Simulation summary

Crystal & Method & Energy relative to quartz [kJ/mol per T] \\
\hline
SiO$_2$ (ATO, 306 K, 4 bar) & PBE-D3(BJ) & 8.5 \\